DFT results

Q: What does PBEsol give for a neutral H interstitial in W4Ge3Si5 in Cm (36-atom cell)?
A: The electronic density of states near the Fermi level (within about 0.4 eV) is 0.177 states/eV per atom.

Task: estimate the PBEsol result for Ga(Zn) (next to 4 S) in rhombohedral CdZnSSe in R3m (1 in every 8 substituted).
Answer: energy of substitution 1.00 eV